First-principles data

Calculations on the neutral point defect V_O (3-fold site) in orthorhombic Ti3N2O3 (space group Cmcm, No. 63) (48-atom simulation cell) with DFT (PBEsol) yield a mean outward NN displacement Δr around the defect of 0.251 Å and a maximum host-atom displacement of 0.315 Å.
Calculations on a neutral Si vacancy (next to 1 Mo, 5 Si and 4 W) in W2MoSi6 (space group Fmmm) (27-atom cell) with DFT (PBEsol) yield a mean outward NN displacement Δr around the defect of -0.011 Å and a maximum host-atom displacement of 0.124 Å.
With DFT (PBEsol), we obtain for the neutral point defect Pt_Cu (next to 8 Al and 2 Ru) in orthorhombic RuPtCu2Al8 (space group C222, No. 21) (36-atom simulation cell) a mean outward NN displacement Δr around the defect of 0.024 Å and a maximum host-atom displacement of 0.111 Å.
Calculations on the neutral point defect V_P in zinc blende aluminum phosphide (space group F-43m, No. 216) (54-atom simulation cell) with DFT (PBE) yield a mean outward NN displacement Δr around the defect of -0.144 Å and a maximum host-atom displacement of 0.144 Å.
With DFT (PBE), we obtain for the neutral point defect Ta_P in tetragonal TaNbP2O10 (space group P4mm, No. 99) (28-atom simulation cell) a mean outward NN displacement Δr around the defect of 0.282 Å and a maximum host-atom displacement of 0.330 Å.
With DFT (PBEsol), we obtain for a neutral Si vacancy (site 2 of 8) in GeSi2 (space group Cm) (36-atom cell) a mean outward NN displacement Δr around the defect of -0.247 Å and a maximum host-atom displacement of 0.449 Å.
With DFT (r2SCAN), we obtain for the neutral point defect V_O (site 2 of 3) in orthorhombic CdZn2O3 (space group Cmc2_1, No. 36) (24-atom simulation cell) a mean outward NN displacement Δr around the defect of -0.135 Å and a maximum host-atom displacement of 0.442 Å.
Calculations on a neutral C vacancy in Hf2CSn MAX phase (space group P63/mmc) (32-atom cell) with DFT (PBE) yield a mean outward NN displacement Δr around the defect of 0.059 Å and a maximum host-atom displacement of 0.061 Å.
Calculations on the neutral point defect Si_Ti (8-fold site) in hexagonal pentatitanium trisilicide (space group P6_3/mcm, No. 193) (32-atom simulation cell) with DFT (PBEsol) yield a mean outward NN displacement Δr around the defect of -0.001 Å and a maximum host-atom displacement of 0.091 Å.
With DFT (r2SCAN), we obtain for the neutral point defect V_Be (site 2 of 4) in monoclinic CdBe4S3Se2 (space group Cm, No. 8) (30-atom simulation cell) a mean outward NN displacement Δr around the defect of 0.069 Å and a maximum host-atom displacement of 0.083 Å.
Calculations on a neutral W-on-Ge antisite in WGeSi (space group I4mm) (27-atom cell) with DFT (PBEsol) yield a mean outward NN displacement Δr around the defect of -0.014 Å and a maximum host-atom displacement of 0.057 Å.
With DFT (r2SCAN), we obtain for the neutral point defect V_Ta (site 1 of 3) in tetragonal Ta3Al5 (space group P4/mmm, No. 123) (32-atom simulation cell) a mean outward NN displacement Δr around the defect of -0.017 Å and a maximum host-atom displacement of 0.073 Å.
With DFT (PBEsol), we obtain for the neutral point defect V_Ag in tetragonal AgTa2Sb3 (space group P-4m2, No. 115) (24-atom simulation cell) a mean outward NN displacement Δr around the defect of -0.067 Å and a maximum host-atom displacement of 0.125 Å.
With DFT (r2SCAN), we obtain for a neutral Sr vacancy in SrPt2 (space group Fd-3m) (24-atom cell) a mean outward NN displacement Δr around the defect of -0.044 Å and a maximum host-atom displacement of 0.340 Å.
Calculations on a neutral Ge-on-Si antisite (site 4 of 7) in Ge3Si7 (space group Cm) (30-atom cell) with DFT (PBE) yield a mean outward NN displacement Δr around the defect of 0.044 Å and a maximum host-atom displacement of 0.044 Å.
Calculations on the neutral point defect V_S in molybdenite (molybdenum disulfide) (space group P6_3/mmc, No. 194) (biaxial ε∥ = +0.75% on (0001), 24 atoms/cell) with PBE+D3(BJ) yield a mean outward NN displacement Δr around the defect of -0.024 Å and a maximum host-atom displacement of 0.038 Å.
With DFT (PBEsol), we obtain for the neutral point defect V_As in trigonal Tl3Al3P3SbAs2 (space group P31m, No. 157) (36-atom simulation cell) (remark: doubtful) a mean outward NN displacement Δr around the defect of -0.045 Å.
Calculations on a neutral Zr vacancy in ZrNbCN (space group P4/mmm) (under +3.6% of biaxial strain in the (001) plane (on the ordered crystal's own axes), 32-atom cell) with DFT (PBEsol) yield a mean outward NN displacement Δr around the defect of 0.028 Å and a maximum host-atom displacement of 0.091 Å.
With DFT (PBE), we obtain for the neutral point defect Cd_Zn in rhombohedral CdZnSeTe (space group R3m, No. 160) (28-atom simulation cell) a mean outward NN displacement Δr around the defect of 0.150 Å and a maximum host-atom displacement of 0.150 Å.
Calculations on the neutral point defect Hf_Zr (4-fold site) in tetragonal HfZr2TiO8 (space group I-4, No. 82) (24-atom simulation cell) with DFT (PBEsol) yield a mean outward NN displacement Δr around the defect of -0.004 Å and a maximum host-atom displacement of 0.019 Å.
With r2SCAN+rVV10, we obtain for the neutral point defect V_Se (site 1 of 3) in monoclinic Mo4SSe3Te4 (space group Pm, No. 6) (24-atom simulation cell) a mean outward NN displacement Δr around the defect of -0.042 Å and a maximum host-atom displacement of 0.058 Å.
Calculations on the neutral point defect V_Te (site 1 of 7) in trigonal GeGa2Sb2Te7 (space group P3m1, No. 156) (36-atom simulation cell) with r2SCAN+rVV10 yield a mean outward NN displacement Δr around the defect of 0.023 Å and a maximum host-atom displacement of 0.242 Å.
Calculations on the neutral point defect V_Hf in trigonal HfZrCN (space group P3m1, No. 156) (36-atom simulation cell) with DFT (LDA) yield a mean outward NN displacement Δr around the defect of 0.118 Å and a maximum host-atom displacement of 0.145 Å.
With DFT (PBE), we obtain for the neutral point defect V_P (site 5 of 6) in monoclinic GaAl5P6 (space group Cm, No. 8) (36-atom simulation cell) a mean outward NN displacement Δr around the defect of -0.174 Å and a maximum host-atom displacement of 0.223 Å.
With DFT (LDA), we obtain for the neutral point defect V_Zr in orthorhombic ZrTi3O8 (space group Cmmm, No. 65) (48-atom simulation cell) a mean outward NN displacement Δr around the defect of 0.119 Å and a maximum host-atom displacement of 0.179 Å.
Calculations on a neutral P vacancy (next to 3 Al and 1 In) in InAl2P2As (space group P3m1) (24-atom cell) with DFT (PBEsol) yield a mean outward NN displacement Δr around the defect of -0.241 Å and a maximum host-atom displacement of 1.105 Å.
With DFT (r2SCAN), we obtain for the neutral point defect Al_In in rhombohedral InGa2AlO6 (space group R3, No. 146) (40-atom simulation cell) a mean outward NN displacement Δr around the defect of -0.170 Å and a maximum host-atom displacement of 0.226 Å.
With DFT (PBEsol), we obtain for the neutral point defect C_N in orthorhombic Ti2CN (space group Pmmn, No. 59) (32-atom simulation cell) a mean outward NN displacement Δr around the defect of -0.008 Å and a maximum host-atom displacement of 0.016 Å.
Calculations on the neutral point defect V_W (site 2 of 4) in trigonal W4S3Se5 (space group P3m1, No. 156) (36-atom simulation cell) with PBE+D3(BJ) yield a mean outward NN displacement Δr around the defect of -0.011 Å and a maximum host-atom displacement of 0.126 Å.
Calculations on the neutral point defect V_Sc (site 1 of 2) in tetragonal YSc2InN4 (space group I-4m2, No. 119) (32-atom simulation cell) with DFT (PBEsol) yield a mean outward NN displacement Δr around the defect of 0.182 Å and a maximum host-atom displacement of 0.223 Å.
Calculations on the neutral point defect V_N (next to 6 Nb) in trigonal TaNbN2 (space group P-3m1, No. 164) (32-atom simulation cell) with DFT (PBEsol) yield a mean outward NN displacement Δr around the defect of -0.008 Å and a maximum host-atom displacement of 0.029 Å.
With DFT (PBEsol), we obtain for the neutral point defect V_O (next to 1 Mg and 3 Zn) in orthorhombic MgZn3O4 (space group Pmm2, No. 25) (biaxial ε∥ = -1% on (001), 32 atoms/cell) a mean outward NN displacement Δr around the defect of -0.161 Å and a maximum host-atom displacement of 0.254 Å.